{"compound": "antipolar orthorhombic (Pbca) HfO2 with Y on 6.25% of the cation sites and compensating vacancies on 1.56% of the O sites", "system": "clamped to the polar phase's (001) plane at +1% biaxial strain, in its own lowest orientation, one quasi-random Hf30Y2O63 cell", "method": "r2SCAN+rVV10", "ECN(Y)": 6.9, "mean bond length around Y [Å]": 2.291, "ECN(Hf)": 6.7, "mean bond length around Hf [Å]": 2.133, "ECN(O)": 3.4, "mean bond length around O [Å]": 2.138}
{"compound": "m-phase HfO₂ (P21/c) containing yttrium at 6.25% and phosphorus at 6.25% of all cations", "system": "stress-free, one quasi-random Hf28Y2P2O64 cell", "method": "r2SCAN+rVV10", "ECN(Y)": 6.0, "mean bond length around Y [Å]": 2.232, "ECN(Hf)": 6.5, "mean bond length around Hf [Å]": 2.117, "ECN(P)": 4.0, "mean bond length around P [Å]": 1.555}
{"compound": "yttrium and phosphorus co-doped tetragonal-phase Hf₀.₅Zr₀.₅O₂ (P42/nmc), at 6.25% and 6.25% of cation sites, respectively", "system": "stress-free, one quasi-random Hf14Zr14Y2P2O64 cell", "method": "r2SCAN+rVV10", "remark": "the tetragonal cell is distorted, and is tetragonal only on average", "ECN(Y)": 7.3, "mean bond length around Y [Å]": 2.304, "ECN(Hf)": 6.3, "mean bond length around Hf [Å]": 2.119, "ECN(Zr)": 6.4, "mean bond length around Zr [Å]": 2.137}
{"compound": "P42/nmc-phase ZrO₂ whose cation sites are 12.5% Y and whose O sites are 3.12% vacant, the vacancies compensating the dopant", "system": "clamped to the polar phase's (001) plane at -2% biaxial strain, in its own lowest orientation, one quasi-random Zr28Y4O62 cell", "method": "r2SCAN+rVV10", "ECN(Y)": 7.8, "mean bond length around Y [Å]": 2.322, "ECN(Zr)": 6.8, "mean bond length around Zr [Å]": 2.151, "ECN(O)": 3.5, "mean bond length around O [Å]": 2.168}
{"compound": "antipolar orthorhombic (Pbca) HfO2 with Y on 3.12% of the cation sites and H on 1.56% of the anion sites", "system": "stress-free, one quasi-random Hf31YO63H cell", "method": "r2SCAN+rVV10", "ECN(Y)": 6.9, "mean bond length around Y [Å]": 2.247, "ECN(Hf)": 6.9, "mean bond length around Hf [Å]": 2.133, "ECN(O)": 3.5, "mean bond length around O [Å]": 2.133}
{"compound": "Hf₀.₅Zr₀.₅O₂ (polar orthorhombic Pca2₁) doped with Y on 12.5% of the cation sublattice and charge-balanced by vacancies on 3.12% of O sites", "system": "clamped to the polar phase's (001) plane at +2% biaxial strain, in its own lowest orientation, one quasi-random Hf14Zr14Y4O62 cell", "method": "r2SCAN+rVV10", "ECN(Y)": 6.7, "mean bond length around Y [Å]": 2.302, "ECN(Hf)": 6.4, "mean bond length around Hf [Å]": 2.128, "ECN(Zr)": 6.5, "mean bond length around Zr [Å]": 2.148}